tetragonal Bi2MnZr4 (I4/mcm) / r²SCAN / bulk modulus K: 77 GPa
orthorhombic O4SrY2 (Pnma) / r²SCAN+rVV10 / bulk modulus K: 123 GPa
tetragonal C2Eu (I4/mmm) / r²SCAN / bulk modulus K: 58 GPa
cubic Laves phase LaPt2 / r²SCAN / bulk modulus K: 156 GPa
Hf3Pd4P3 (Pnma) / r²SCAN / bulk modulus K: 184 GPa
anhydrite (CaO4S) (Cmcm) / r²SCAN / bulk modulus K: 69 GPa; vs experiment: bulk modulus = 54.9 GPa (anhydrite, 298 K, adiabatic, Voigt-Reuss-Hill average)
triclinic Co4Si (P-1) / r²SCAN / bulk modulus K: 214 GPa
InSiTe3 (R-3) / r²SCAN+rVV10 / bulk modulus K: 27 GPa
Mo5Ge3C (P63/mcm) / r²SCAN / bulk modulus K: 226 GPa
hexagonal CuSb3Zr5 (P63/mcm) / r²SCAN / bulk modulus K: 124 GPa
orthorhombic IrSiTa (Pnma) / r²SCAN / bulk modulus K: 279 GPa
BaSm2Mo4O16 (C2/c) / r²SCAN / bulk modulus K: 53 GPa
ErNi2B (P6222) / r²SCAN / bulk modulus K: 152 GPa
ZrIrP (Pnma) / r²SCAN / bulk modulus K: 232 GPa
Ba16Co15RhO48 (P-1) / r²SCAN+U / bulk modulus K: 94 GPa
tetragonal MnNi4 (I4/m) / r²SCAN+rVV10 / bulk modulus K: 196 GPa
tetragonal Ag2BaBiSb (P4/nmm) / r²SCAN+rVV10 / bulk modulus K: 56 GPa
monoclinic Ga2Mn3O8 (C2/m) / r²SCAN / bulk modulus K: 134 GPa
rhombohedral CdHf7O16Sr (R3) / r²SCAN / bulk modulus K: 197 GPa
rhombohedral KSbTe2 (R-3m) / r²SCAN+rVV10 / bulk modulus K: 31 GPa
Cu3(PO4)2 (P-1) / r²SCAN / bulk modulus K: 76 GPa
tetragonal AgAlMg2Te4 (I-42m) / r²SCAN+rVV10 / bulk modulus K: 43 GPa
rhombohedral Ga3Rh4Y (R-3m) / r²SCAN / bulk modulus K: 157 GPa
monoclinic Hf5RbTe8 (C2/m) / r²SCAN / bulk modulus K: 38 GPa